ordered MgS0.5Te0.5 (#160), (0001)-plane biaxial strain: +3% by r2SCAN (remark: without LO-TO splitting) => highest-frequency Γ mode without LO–TO splitting 341 cm-1
IrCuGa4 (#123) by HSE06 (remark: without LO-TO splitting) => highest-frequency Γ mode without LO–TO splitting 212 cm-1
Gd3ScO (#221), (001)-plane biaxial strain: +1.2% by PBEsol (remark: not the ground state; without LO-TO splitting) => highest-frequency Γ mode without LO–TO splitting 332 cm-1
Mo3WN2 (Pmm2), +2% uniaxial strain along [001], other dimensions held by HSE06 (remark: without LO-TO splitting) => highest-frequency Γ mode without LO–TO splitting 587 cm-1